Calculated properties

## LaKTe2 (No. 166)
optB88-vdW results
K0: 27 GPa

## ZnCd5Se4Te2 (No. 8)
HSE06 results
V/N: 30 Å³ per atom

## Ti2BiKO6 (No. 99)
PBEsol results
remark: without LO-TO splitting
top zone-centre optical mode: 760 cm^-1

## NaAsSe2 (No. 160)
LDA results
E_form: -0.5 eV atom⁻¹